Simulation summary

## Rb2AuCl (R3m)
HSE06 hybrid DFT results
density ρ: 4.112 g/cm³
average nearest-neighbor distance: 3.410 Å
lattice constant a: 4.713 Å
c-axis lattice parameter: 25.40 Å
average of the 6 shortest interatomic distances from the Cl site: 3.378 Å

## Na3H2F (Immm)
r2SCAN meta-GGA results
density ρ: 1.900 g/cm³
average nearest-neighbor distance: 2.339 Å
lattice constant a: 3.336 Å
b lattice parameter: 4.704 Å
c-axis lattice parameter: 10.02 Å
average of the 6 shortest interatomic distances from the Na site: 2.358 Å

## TiMo5RuAg (Pmm2)
DFT (PBEsol) results
density ρ: 10.02 g/cm³
average nearest-neighbor distance: 2.493 Å
lattice constant a: 4.966 Å
b lattice parameter: 4.978 Å
c-axis lattice parameter: 4.939 Å
average of the 12 shortest interatomic distances from the Ru site: 2.760 Å

## HgZnSn2As4 (I-4)
r2SCAN meta-GGA results
density ρ: 6.209 g/cm³
average nearest-neighbor distance: 2.537 Å
lattice constant a: 5.996 Å
c-axis lattice parameter: 11.95 Å
average of the 4 shortest interatomic distances from the As site: 2.595 Å

## CsK2CeCl6 (R3)
DFT (PBEsol) results
density ρ: 2.588 g/cm³
average nearest-neighbor distance: 2.875 Å
lattice constant a: 7.809 Å
c-axis lattice parameter: 20.55 Å
average of the 6 shortest interatomic distances from the K site: 3.139 Å

## CaYCuS3 (C2/m)
HSE06 hybrid DFT results
density ρ: 3.796 g/cm³
average nearest-neighbor distance: 2.573 Å
lattice constant a: 17.53 Å
b lattice parameter: 3.833 Å
c-axis lattice parameter: 7.731 Å
lattice parameter β (conventional cell): 103.5 deg

## Ti5Cu3 (Im-3m)
r2SCAN meta-GGA results
density ρ: 6.043 g/cm³
average nearest-neighbor distance: 2.677 Å
lattice constant a: 6.182 Å
average of the 8 shortest interatomic distances from the Cu site: 2.677 Å

## ZrPd4Pt4 (Cm)
r2SCAN meta-GGA results
density ρ: 15.40 g/cm³
average nearest-neighbor distance: 2.789 Å
lattice constant a: 11.87 Å
b lattice parameter: 3.969 Å
c-axis lattice parameter: 8.392 Å
lattice parameter β (conventional cell): 134.9 deg